DFT results

Sn3Te4Se2, sheet
functional: PET-MAD-S 1.6 (machine-learned potential)
remark: doubtful: the cell and its end members may not have kept one structure
energy of mixing from SnTe2 and SnSe2 as such sheets: 9.002 meV/atom

SnTeSe, two-dimensional structure
functional: GGA-PBEsol
remark: doubtful: it includes the strain energy of another functional's geometry
energy of mixing from SnTe2 and SnSe2 as such sheets: 10.54 meV/atom